Calculated properties

rigid-ion Morse (force field) predicts that cubic SrTiO3 (#221) has a bulk modulus K of 169 GPa. Experimentally, it has a bulk modulus of 174.1 GPa (adiabatic).

PBE predicts that Na3AgC2O6 (#187) has a ΔHf of -1.47 eV per atom.

PW91 predicts that the (001) surface of PdSi (P4/nmm) (20.1 Å film) (remark: doubtful: it includes the strain energy of another functional's geometry) has a surface energy per unit area of 0.92 J/m².

PBEsol gives the (110) InPb4Te5 surface (#139) (t_film = 9.6 Å) a N(E) within ~0.2 eV of EF of 0.214 states/eV per atom.

LDA gives the (110) B11 ZrAg surface (#129) (t_film = 4.9 Å) (remark: doubtful: it includes the strain energy of another functional's geometry) a surface energy per unit area of 1.69 J/m².

r²SCAN predicts that a neutral Se vacancy in a sheet of WSSe (36-atom cell, from the pure elements) has a ΔEf of 2.58 eV.

PBE gives the (010) LiAg3Pd2H4 surface (#38) (t_film = 4.6 Å) a surface energy per unit area of 0.51 J/m².

PBEsol predicts that the Mo_{Nb} defect in LiNbF6 (#148) (1 out of 4) has a cell length a of 5.514 angstrom, a c of 13.49 angstrom, an average bond length at the dopant site (6 nearest neighbors) of 1.888 angstrom and an atomic volume change ΔΩ/Ω0 of -0.149 %.

vdW-DF2 predicts that a two-dimensional structure of BAs (#187) (1L nanosheet) has an electron affinity of 4.08 eV.

PBEsol gives Ti4Si3Ge (#69) a N(E) within ~0.4 eV of EF of 0.610 states/eV per atom.

PBEsol gives the (11-20) BaAg2Ga surface (#166) (t_film = 4.6 Å) a mean nearest-neighbour distance of 2.804 angstrom, a slab thickness d between the centres of the outermost atoms of 2.349 angstrom and a shortest interatomic contact of 2.596 angstrom.

PBEsol gives the V_{Si}^{×} defect in YLuSi2O7 (#5) (calculated in a cell of 33 atoms) a mean radial shift ⟨Δr⟩ of the defect's first neighbours (negative if inward) of 0.177 angstrom and a greatest distance moved by any host atom of 0.640 angstrom.

HSE06 gives a two-dimensional structure of GeTiO3 (#148) (N = 2 layers) a theoretical bandgap of 2.33 eV.

PBE+D3(BJ) predicts that the Hg_{Ga} defect (next to 1 Ga and 3 Te) in Ga2TeSe (#187) (1 out of 16) has a cell length a of 3.938 angstrom, a c of 16.26 angstrom, an average bond length at the dopant site (4 nearest neighbors) of 2.753 angstrom and an atomic volume change ΔΩ/Ω0 of -0.326 %.

r2SCAN+D3(BJ)-ATM predicts that the (10-11) C surface (#148) (H-passivated thin film, t = 7.1 Å) has an electron affinity of 0.71 eV.

revPBE predicts that the (110) TiCoCu2 surface (#47) (t_film = 6.5 Å) (remark: doubtful) has a work function Φ of 4.24 eV.

HSE06@PBE gives the (110) CsKS surface (#216) (t_film = 13.7 Å) a theoretical bandgap of 2.63 eV.

PBE gives the V_{W}^{×} defect in W2Nb2AsP3 (#42) (pure-element reservoirs, 24-atom supercell) (remark: doubtful: it includes the strain energy of another functional's geometry) a ΔEf of 1.15 eV.

r²SCAN predicts that the (010) LaLuO3 surface (#11) (t_film = 5.6 Å) has an electron affinity of 1.12 eV.

revPBE predicts that a (100) slab of Ba4Sr (roughly 11 Å in thickness, a {210} face of the cubic parent, outermost barium substituted with cesium) has a work function Φ of 0.52 eV.

optB86b-vdW predicts that the (010) alpha-SnS surface (#62) (t_film = 8.0 Å) has an electron affinity of 4.19 eV. Experiment gives SnS (Pnma) an electron affinity of 3.65 eV (single crystal, 300 K, XPS and IPES).

PET-OMAD-S (machine-learned potential) predicts that Hf2ZrCN2 (#44) has a ΔHf of -1.69 eV per atom.

HSE06 gives K3Au3Sb2 (#166) a theoretical largest spacing between adjacent energy levels near the Fermi level of 1.448 eV and a theoretical energy gap between occupied and unoccupied states of 1.448 eV.

PBEsol predicts that the (11-20) PbSi7 surface (#160) (t_film = 9.9 Å) has a N(E) within ~0.2 eV of EF of 0.272 states/eV per atom.

r²SCAN gives the Zn_{Ni} defect in Pt3NiAl4 (#146) (1 out of 4) a N(E) within ~0.4 eV of EF of 0.139 states/eV per atom.

r²SCAN gives F substituting for O (next to 2 Nb) in TaNbO5 (P2/m) (1 in 20) (remark: doubtful: it includes the strain energy of another functional's geometry) a substitution energy of 0.13 eV.

vdW-DF-cx predicts that a two-dimensional structure of ZrAsBr (#156) (N = 2 layers) (remark: doubtful) has an electron affinity of 5.12 eV.

PBE gives the (11-20) CdHgZn2S4 surface (#156) (t_film = 4.0 Å) an E_vac − E_VBM of 6.02 eV.

RPBE gives the Ge_{Sb}^{×} defect (next to 6 Te) in a sheet of GeSb2Se2Te2 (pure-element reservoirs, 28-atom supercell) (remark: doubtful: it includes the strain energy of another functional's geometry) a ΔEf of -0.08 eV.

PBE+D3(BJ) predicts that the Sb_{Te}^{×} defect (next to 3 Bi) in BiSbTe3 (#160) (calculated in a cell of 35 atoms) has a mean radial shift ⟨Δr⟩ of the defect's first neighbours (negative if inward) of -0.125 angstrom and a greatest distance moved by any host atom of 0.139 angstrom.

r²SCAN gives the (100) BCT-ZnO surface (t_film = 8.3 Å) a mean nearest-neighbour distance of 1.886 angstrom, a slab thickness d between the centres of the outermost atoms of 6.025 angstrom and a shortest interatomic contact of 1.844 angstrom.

PBE gives TiMo3N4 (P-6m2) a bulk modulus K of 322 GPa.